With r²SCAN, we obtain for NbN in Fm-3m (in tension along [111], other stresses relaxed) (remark: in r2SCAN the structure is unstable, or nearly so, even before it's strained) a d(Nb–N) of the most stretched bond at tensile strain ε = 42.5% of 2.450 Å, a d(Nb–N) of the most stretched bond at tensile strain ε = 45% of 2.473 Å, a d(Nb–N) of the most stretched bond at tensile strain ε = 47.5% of 2.495 Å, a d(Nb–N) of the most stretched bond at tensile strain ε = 50% of 2.517 Å, a d(Nb–N) of the most stretched bond at tensile strain ε = 52.5% of 2.540 Å and a d(Nb–N) of the most stretched bond at tensile strain ε = 55% of 2.563 Å.